Calculated properties

Within rev-vdW-DF2, HCl (Cmc21) is found to have a density of 1.61 g/cm³ and an energy above competing phases of -186 meV/atom. Measurements on it find a density of 1.56 g/cm³ (solid, corrected to 0 K).